compound  space group  functional  result
Ru₄Ga₃B₂  P4/mmm, tetragonal  r²SCAN  colour CIELAB (L*) 72; colour CIELAB (a*) 3; colour CIELAB (b*) -1; colour CIELAB (C*) 3
Na₂Ni₂MnO₆  C2/m, monoclinic  r2SCAN+U  largest spin moment within a sphere 2.61 μB